## Sc4CPS2 [P2/m, #10]
r2SCAN meta-GGA results
remark: metallic, and in good metals electrons carry most of the heat
K/G: 1.37
longitudinal acoustic velocity: 7.98 km s⁻¹
transverse sound velocity: 4.85 km s⁻¹
Debye-averaged speed of sound: 5.36 km s⁻¹
Debye temperature TD: 623 K
minimum lattice thermal conductivity: 1.5 W m-1 K-1

## CuAgZn5 [P4/mmm, #123]
r2SCAN meta-GGA results
remark: metallic, and in good metals electrons carry most of the heat
K/G: 2.68
longitudinal acoustic velocity: 4.31 km s⁻¹
transverse sound velocity: 2.15 km s⁻¹
Debye-averaged speed of sound: 2.41 km s⁻¹
Debye temperature TD: 291 K
minimum lattice thermal conductivity: 0.79 W m-1 K-1

## La4In3Ge [Pmm2, #25]
r2SCAN meta-GGA results
remark: metallic, and in good metals electrons carry most of the heat
K/G: 1.86
longitudinal acoustic velocity: 3.76 km s⁻¹
transverse sound velocity: 2.10 km s⁻¹
Debye-averaged speed of sound: 2.34 km s⁻¹
Debye temperature TD: 220 K
minimum lattice thermal conductivity: 0.44 W m-1 K-1

## V2NiIr9 [P4/mmm]
r2SCAN meta-GGA results
remark: metallic, and in good metals electrons carry most of the heat
K/G: 1.68
longitudinal acoustic velocity: 5.61 km s⁻¹
transverse sound velocity: 3.23 km s⁻¹
Debye-averaged speed of sound: 3.59 km s⁻¹
Debye temperature TD: 446 K
minimum lattice thermal conductivity: 1.2 W m-1 K-1

## MgMnPd6 [I4mm, #107]
r2SCAN meta-GGA results
remark: metallic, and in good metals electrons carry most of the heat
K/G: 3.10
longitudinal acoustic velocity: 4.67 km s⁻¹
transverse sound velocity: 2.22 km s⁻¹
Debye-averaged speed of sound: 2.50 km s⁻¹
Debye temperature TD: 301 K
minimum lattice thermal conductivity: 0.83 W m-1 K-1

## K2Pt(CN)4Cl2 [P21/c]
r2SCAN meta-GGA results
K/G: 1.91
longitudinal acoustic velocity: 2.91 km s⁻¹
transverse sound velocity: 1.62 km s⁻¹
Debye-averaged speed of sound: 1.80 km s⁻¹
Debye temperature TD: 197 K
minimum lattice thermal conductivity: 0.46 W m-1 K-1

## Sr2WO5 [C2/c, #15]
r2SCAN meta-GGA results
K/G: 1.72
longitudinal acoustic velocity: 5.23 km s⁻¹
transverse sound velocity: 2.99 km s⁻¹
Debye-averaged speed of sound: 3.33 km s⁻¹
Debye temperature TD: 405 K
minimum lattice thermal conductivity: 1.0 W m-1 K-1

## Zn2(SO3)(SO4) [P-1, #2]
r2SCAN meta-GGA results
K/G: 2.65
longitudinal acoustic velocity: 5.25 km s⁻¹
transverse sound velocity: 2.63 km s⁻¹
Debye-averaged speed of sound: 2.95 km s⁻¹
Debye temperature TD: 379 K
minimum lattice thermal conductivity: 1.1 W m-1 K-1

## Mg2[B2O4(OH)](OH) [P21/c, #14]
r2SCAN meta-GGA results
K/G: 1.74
longitudinal acoustic velocity: 8.34 km s⁻¹
transverse sound velocity: 4.76 km s⁻¹
Debye-averaged speed of sound: 5.29 km s⁻¹
Debye temperature TD: 773 K
minimum lattice thermal conductivity: 2.4 W m-1 K-1

## TiTa2C2 [C2/c]
r2SCAN meta-GGA results
remark: metallic, and in good metals electrons carry most of the heat
K/G: 2.21
longitudinal acoustic velocity: 5.73 km s⁻¹
transverse sound velocity: 3.05 km s⁻¹
Debye-averaged speed of sound: 3.40 km s⁻¹
Debye temperature TD: 435 K
minimum lattice thermal conductivity: 1.2 W m-1 K-1

## YCu3Ni4O12 [Im-3]
r²SCAN+U results
remark: metallic, and in good metals electrons carry most of the heat
K/G: 2.18
longitudinal acoustic velocity: 7.30 km s⁻¹
transverse sound velocity: 3.89 km s⁻¹
Debye-averaged speed of sound: 4.35 km s⁻¹
Debye temperature TD: 616 K
minimum lattice thermal conductivity: 1.9 W m-1 K-1

## Ca2InSbAs [P21/m, #11]
r²SCAN+rVV10 results
remark: metallic, and in good metals electrons carry most of the heat
K/G: 1.75
longitudinal acoustic velocity: 4.28 km s⁻¹
transverse sound velocity: 2.44 km s⁻¹
Debye-averaged speed of sound: 2.71 km s⁻¹
Debye temperature TD: 268 K
minimum lattice thermal conductivity: 0.56 W m-1 K-1

## PtZnGa2 [Cmcm, #63]
r2SCAN meta-GGA results
remark: metallic, and in good metals electrons carry most of the heat
K/G: 3.57
longitudinal acoustic velocity: 3.81 km s⁻¹
transverse sound velocity: 1.72 km s⁻¹
Debye-averaged speed of sound: 1.94 km s⁻¹
Debye temperature TD: 229 K
minimum lattice thermal conductivity: 0.63 W m-1 K-1

## Mg6NiCoO8 [P4/mmm, #123]
r²SCAN+U results
K/G: 1.41
longitudinal acoustic velocity: 8.84 km s⁻¹
transverse sound velocity: 5.33 km s⁻¹
Debye-averaged speed of sound: 5.90 km s⁻¹
Debye temperature TD: 834 K
minimum lattice thermal conductivity: 2.5 W m-1 K-1

## NiPtGeO6 [P-31c, #163]
r²SCAN+U results
remark: metallic, and in good metals electrons carry most of the heat
K/G: 2.03
longitudinal acoustic velocity: 5.99 km s⁻¹
transverse sound velocity: 3.27 km s⁻¹
Debye-averaged speed of sound: 3.64 km s⁻¹
Debye temperature TD: 499 K
minimum lattice thermal conductivity: 1.5 W m-1 K-1

## Ti2Pd3Zn [P4mm, #99]
r2SCAN meta-GGA results
remark: metallic, and in good metals electrons carry most of the heat
K/G: 3.68
longitudinal acoustic velocity: 5.06 km s⁻¹
transverse sound velocity: 2.26 km s⁻¹
Debye-averaged speed of sound: 2.55 km s⁻¹
Debye temperature TD: 307 K
minimum lattice thermal conductivity: 0.87 W m-1 K-1

## Ba2In3Bi2 [C2/m, #12]
r²SCAN+rVV10 results
remark: metallic, and in good metals electrons carry most of the heat
K/G: 2.78
longitudinal acoustic velocity: 2.53 km s⁻¹
transverse sound velocity: 1.25 km s⁻¹
Debye-averaged speed of sound: 1.40 km s⁻¹
Debye temperature TD: 128 K
minimum lattice thermal conductivity: 0.26 W m-1 K-1

## La3FeAlS7 [P63]
r2SCAN meta-GGA results
K/G: 2.29
longitudinal acoustic velocity: 4.66 km s⁻¹
transverse sound velocity: 2.45 km s⁻¹
Debye-averaged speed of sound: 2.74 km s⁻¹
Debye temperature TD: 287 K
minimum lattice thermal conductivity: 0.66 W m-1 K-1

## Cu3Au2 [C2/m, #12]
r2SCAN meta-GGA results
remark: metallic, and in good metals electrons carry most of the heat
K/G: 4.69
longitudinal acoustic velocity: 3.82 km s⁻¹
transverse sound velocity: 1.56 km s⁻¹
Debye-averaged speed of sound: 1.76 km s⁻¹
Debye temperature TD: 218 K
minimum lattice thermal conductivity: 0.66 W m-1 K-1

## CaBi2ScO6 [R3, #146]
r2SCAN meta-GGA results
K/G: 2.70
longitudinal acoustic velocity: 4.95 km s⁻¹
transverse sound velocity: 2.46 km s⁻¹
Debye-averaged speed of sound: 2.77 km s⁻¹
Debye temperature TD: 338 K
minimum lattice thermal conductivity: 0.93 W m-1 K-1

## ordered YIn0.75Ga0.25 [P4/mmm, #123]
r2SCAN meta-GGA results
remark: metallic, and in good metals electrons carry most of the heat
K/G: 2.43
longitudinal acoustic velocity: 3.96 km s⁻¹
transverse sound velocity: 2.04 km s⁻¹
Debye-averaged speed of sound: 2.29 km s⁻¹
Debye temperature TD: 231 K
minimum lattice thermal conductivity: 0.52 W m-1 K-1

## LiNbO3-type PbZnO3
r2SCAN meta-GGA results
K/G: 2.59
longitudinal acoustic velocity: 5.09 km s⁻¹
transverse sound velocity: 2.57 km s⁻¹
Debye-averaged speed of sound: 2.88 km s⁻¹
Debye temperature TD: 373 K
minimum lattice thermal conductivity: 1.1 W m-1 K-1

## LiPbF3 [R3c, #161]
r2SCAN meta-GGA results
K/G: 1.62
longitudinal acoustic velocity: 3.23 km s⁻¹
transverse sound velocity: 1.88 km s⁻¹
Debye-averaged speed of sound: 2.09 km s⁻¹
Debye temperature TD: 269 K
minimum lattice thermal conductivity: 0.73 W m-1 K-1

## Na4Ge2Te5 [P-1, #2]
r²SCAN+rVV10 results
K/G: 1.66
longitudinal acoustic velocity: 2.89 km s⁻¹
transverse sound velocity: 1.67 km s⁻¹
Debye-averaged speed of sound: 1.86 km s⁻¹
Debye temperature TD: 177 K
minimum lattice thermal conductivity: 0.36 W m-1 K-1